DFT results

crystal & symmetry & theory & atomic volume [Å3/atom] \\
\hline
ordered Mn$_2$FeSi$_{1.5}$Ge$_{1.5}$ & Imm2, No. 44 & DFT (r2SCAN) & 14.3 \\